Simulation summary

harmonic transition-state theory on rev-vdW-DF2 predicts that the reaction SiF2CH3* → CH3* + SiF2* on Si-terminated NiSi2(111) (remark: this method missed its lab check on barriers) has a log10 of the forward rate constant in s⁻¹ (200 °C) of -4.0, a log10 of the forward rate constant in s⁻¹ (300 °C) of -1.2, a log10 of the forward rate constant in s⁻¹ (400 °C) of 0.7 and a log10 of the backward rate constant in s⁻¹ (300 °C, per site at unit coverages) of 1.1.